Si3Ge in P-4m2 by PET-OMat-S (machine-learned potential) -> volume 21 Å³ per atom